Within r2SCAN, RuP (Pnma) (at 4 GPa) is found to have a reflectivity at 589 nm of 44.90 %, a real part of the complex refractive index at 589 nm of 4.006, an extinction coefficient at 589 nm of 2.005, a real part of the complex refractive index at 193 nm of 2.672 and an extinction coefficient at 193 nm of 2.564.
In$_5$Au$_3$Co$_3$Pd (P3m1, No. 156) was studied in PET-OMat-S (machine-learned potential), where its formation energy from the elements equals 0.01 eV/atom.